At the r2SCAN+rVV10 with HSE06 band edges level, pyrophyllite dehydroxylate (Al$_{2}$Si$_{4}$O$_{11}$) (remark: only lower bounds) shows a p type limit above valence band of 0.98 eV and a n type limit below conduction band of 1.53 eV.
According to r2SCAN+rVV10 with HSE06 band edges, Ta replacing Hf (Ta$_{\mathrm{Hf}}$) in 1T-hafnium disulphide (P-3m1, No. 164) (in the growth that favours it most) has a formation energy with Fermi level at valence band top (charge +1) of -0.73 eV, a formation energy with Fermi level at valence band top (charge 0) of 0.66 eV and a formation energy with Fermi level at valence band top (charge -1) of 2.43 eV.